Simulation summary

At the rev-vdW-DF2 level, a 5-layer stack of BN in Ab Ba Ab Ba Ab stacking (sites lettered from the bottom, anions in capitals) (remark: not checked against measurements) shows a mean electrostatic potential at layer 2's atoms minus layer 1's (from the bottom) of 28.6 mV, a mean electrostatic potential at layer 3's atoms minus layer 2's (from the bottom) of 1.6 mV, a mean electrostatic potential at layer 4's atoms minus layer 3's (from the bottom) of -1.6 mV and a mean electrostatic potential at layer 5's atoms minus layer 4's (from the bottom) of -28.6 mV.
According to r²SCAN, Ag on Hf's site in monoclinic HfO2 (space group P21/c) (net spin 0 μB at charge +1 and 1 μB at charge 0) (remark: one charge is never the lowest (negative U); such values missed their lab check) has a relaxation energy (charge 0, from the geometry of charge +1) of 1.87 eV.
At the ωB97M-V/SMD//B3LYP-D4 level, the fourth transition state in the aqueous cleavage of the Si-O bond of SiF3-OSi(OH)3 (a cluster model of SiO2) by NH3 (3 further explicit waters, etchant at 1 mol/L, associative path; at this point: H transfer) shows a Si-O Wiberg bond order (bond to the leaving group) of 0.43, an intrinsic atomic orbital charge on the central Si of 1.93 e and an intrinsic atomic orbital charge on the leaving O of -0.92 e.
At the r²SCAN+rVV10 level, HfCl4 adsorbed on single-layer MoSe2 without a substrate (coverage 0.66 per nm², intact) shows a deformation energy of the surface of 0.00 eV, a deformation energy of the adsorbate of 0.01 eV, an interaction energy of the deformed adsorbate and surface of -0.46 eV, a nonlocal dispersion term of the adsorption energy of -0.34 eV, a zero-point energy change on adsorption of 0.01 eV and a highest harmonic wavenumber of the adsorbate of 396 cm-1.
According to RPBE//rev-vdW-DF2, the elementary step CH2* → CH* + H* on C-covered Ir(111) with 3.9 preadsorbed C atoms per nm² (1.03 nm² cell) (remark: an adsorbed state may be short-lived; the search may have missed a lower arrangement of the layer) has an activation barrier from the adsorbed reactant of 0.12 eV.
According to LAK on r²SCAN geometries, an O atom (bonded to 1 In, 1 Ga and 2 Zn at 1.84 to 2.33 Å) in a-In–Ga–Zn–O with cation ratio In:Ga:Zn = 2:1:1 (defect-free, quenched sample 2) (remark: such values missed their lab check; a learned potential made the glass; the sign means little, as η is near 1) has a quadrupole coupling C_Q of ¹⁷O of 2.47 MHz.
According to ωB97M-V//r²SCAN+rVV10, the reaction SiH4 → SiH3* + H* on dried amorphous SiO2 with 1.4 × 10¹⁴ free OH/cm² and strained, exposed surface Si (1.45 nm² cell) (remark: not checked against measurements; one patch of a glass that a learned potential made; the slab has a lower form) has a reaction energy (from the separated reactants to the adsorbed products) of -1.50 eV.
According to harmonic transition-state theory on RPBE//rev-vdW-DF2, the reaction MoCl5* + H* → MoCl4* + HCl* on Si-terminated hexagonal MoSi2(10-11) (remark: the surface itself rearranges; the saddle is only one stage's, and another may be higher; DFT didn't follow the whole path) has a log10 of the forward rate constant in s⁻¹ (200 °C, per site at unit coverages) of 0.7, a log10 of the forward rate constant in s⁻¹ (300 °C, per site at unit coverages) of 3.1, a log10 of the forward rate constant in s⁻¹ (400 °C, per site at unit coverages) of 4.9 and a log10 of the backward rate constant in s⁻¹ (300 °C, per site at unit coverages) of 4.8.
According to LAK, Li4Ba3Bi4 (space group Immm) (r2SCAN structure, axes a < b < c) (remark: without dispersion, so weakly bound layers or chains may lie too far apart) has a ballistic conductance per area (across the (001) plane) of 0.0181 ×10¹⁵ S/m², a ballistic conductance per area (across the (100) plane) of 0.0573 ×10¹⁵ S/m², a ballistic conductance per area (across the (010) plane) of 0.0935 ×10¹⁵ S/m², a ballistic conductance per area (across the (110) plane) of 0.0739 ×10¹⁵ S/m², a ballistic conductance per area (across the (101) plane) of 0.0557 ×10¹⁵ S/m² and a ballistic conductance per area (across the (011) plane) of 0.0864 ×10¹⁵ S/m².
According to ωB97X-D3(BJ), the transition state of the gas-phase abstraction SiF4 + H → SiF3 + HF (doublet path) has a magnitude of the imaginary frequency of 814 cm-1, a Si-H distance (additional bond between the two reactants) of 1.71 Å, a Si-H Mayer bond order (additional bond between the two reactants) of 0.53, a total Hirshfeld charge on the first reactant's atoms of -0.10 e and a net spin population on the first reactant's atoms of 0.79.
According to RPBE//rev-vdW-DF2, the reaction Ru(CH3)(CO)2* → Ru(CH3)(CO)* + CO* on Ru(0001) (remark: this method puts whole depositions too far uphill) has a reaction energy (each species adsorbed separately) of -0.58 eV.
According to r²SCAN with HSE06 band edges, a Pt_Ga center in zinc blende GaAs (remark: spin-orbit coupling matters here, and is left out; less sure for a partly filled d or f shell) has a transition level above valence band (0/-1) of 0.76 eV and a transition level below conduction band (0/-1) of 0.60 eV.
According to ωB97M-V//ωB97X-D3(BJ), gaseous GaH(OH) (name: hydrido(hydroxo)gallium) has a change in the cation's energy on relaxing from the neutral's geometry of -1.08 eV and a change in the anion's energy on relaxing from the neutral's geometry of -0.38 eV.
At the ωB97M-V//ωB97X-D3(BJ) level, gaseous Ge(CH2tBu)Cl3 (name: trichloro(neopentyl)germane) (remark: not checked against measurements) shows a vertical ionization energy of 10.65 eV, an adiabatic electron affinity of 1.26 eV and an anion vertical detachment energy of 3.11 eV.
At the r²SCAN+rVV10//rev-vdW-DF2 level, the reaction Al(N(CH3)3)* → Al* + N(CH3)3* on Rh(111) precovered with 11.9 AlF per nm² (1.01 nm² cell) (remark: this method puts whole depositions too far uphill; the layer rearranges into a higher form than its reference, and a lower one may exist; the search may have missed a lower arrangement of the layer; the slab's lower magnetic state isn't used) shows a reaction energy (each species adsorbed separately) of 0.16 eV.
At the HSE level, isolated silver adatom on an unsupported 2H-WSe2 monolayer (remark: not checked against measurements) shows a formation energy when neutral (from fcc Ag) of 2.12 eV.
According to GGA-PBEsol, the band of the O-H stretch of weakly hydrogen-bonded OH bonded to three Mg (3 modes per cell) at the reacting site after the step O-H* + SiMe3(NMe2) → O-SiMe3* + HNMe2 on hydroxylated MgO(111), with 13.1 bridging OH per nm² (0.9 nm² cell) (remark: not checked against measurements; the product may have lower forms; rough, from few k-points) has an infrared intensity (per cell, summed over both in-plane directions) of 120 km/mol.
According to DD-RSH-CAM, a C_Zn center in sphalerite ZnSe has a transition level above valence band (+2/+1) of 1.13 eV, a transition level below conduction band (+2/+1) of 1.95 eV, a transition level above valence band (+1/0) of 1.76 eV, a transition level below conduction band (+1/0) of 1.32 eV, a transition level above valence band (0/-1) of 2.30 eV and a transition level below conduction band (0/-1) of 0.78 eV.
According to rev-vdW-DF2//r²SCAN+rVV10, the reaction Hf* + 4 F* + CH3OH(g) → Hf vacancy + HfF3(OCH3)(g) + HF(g) at a top Hf atom (originally bonded to 6 F) on amorphous HfF4 (a-HfF4) (1.39 nm² cell) (remark: r2SCAN+rVV10 missed its lab check on which materials etch; one site of one small amorphous model) has an overall reaction energy per atom removed of 2.56 eV.
According to HSE06//r²SCAN+rVV10, Si(110) with top-site H termination (one H per top Si atom) and 9.6 F per nm² substituted for H (1.25 nm² cell) (remark: r2SCAN+rVV10 missed its lab check on level shifts) has a highest occupied level of the slab's upper half (relative to vacuum) of -6.83 eV and a lowest unoccupied level of the slab's upper half (relative to vacuum) of -5.25 eV.
According to r²SCAN, an O atom (bonded to 4 In; 3.89 Å from the defect) at an O vacancy holding two H (charge +2; as one H on metal and a hydroxyl; the missing O was bonded to 3 In and 1 Ga; nearest metals Ga at 1.8 Å, In at 2.3 Å, In at 2.3 Å, In at 2.3 Å and In at 3.5 Å) in a-In–Ga–Zn–O with cation ratio In:Ga:Zn = 5:1:3 (remark: such values missed their lab check; a learned potential made the glass) has a quadrupole coupling C_Q of ¹⁷O of 2.84 MHz and a field-gradient asymmetry η of 0.70.
According to r²SCAN+rVV10, Pt on free-standing pristine 1L h-BN under +2% biaxial strain (tensile) (remark: not checked against measurements) has a barrier to pass through the sheet from where it lands of 5.66 eV.
At the GGA-PBEsol level, (110)-twinned MnP-type NiSi with Si replaced by Cu at the twin boundary (1.47 solute atoms per nm²) (remark: not checked against measurements) shows a segregation energy from the same sort of site in bulk NiSi (negative if bound) (most stable site) of -0.66 eV.
According to harmonic transition-state theory on rev-vdW-DF2, the reaction Al(N(CH3)2)Cl* → AlCl* + N(CH3)2* on Al-terminated θ-CuAl2(001) (remark: this method missed its lab check on barriers; the surface itself rearranges) has a log10 of the forward rate constant in s⁻¹ (200 °C) of 2.7, a log10 of the forward rate constant in s⁻¹ (300 °C) of 4.7 and a log10 of the forward rate constant in s⁻¹ (400 °C) of 6.0.